Calculated properties

Formula	Space group	System	Functional	Remark	Result
CoSi2	Fm-3m	interstitial F, another low site, F next to 2 Si, host Co displaced off the lattice sites, 1.07 Å from the nearest ideal Co site	r2SCAN+rVV10 on rescaled r2SCAN geometries	not checked against measurements	relative energy (above r2SCAN's most stable site, which has F next to 2 Si, host Co displaced off the lattice sites; without zero-point energy) 0.06 eV
Mo3Si (trimolybdenum silicide)	#223	B_i, another low site, B next to 5 Mo and 2 Si, 1.51 Å from the nearest ideal Mo site	r2SCAN+rVV10 on rescaled r2SCAN geometries	not checked against measurements	relative energy (above r2SCAN's most stable site, which has B next to 1 Si and 4 Mo; without zero-point energy) 0.07 eV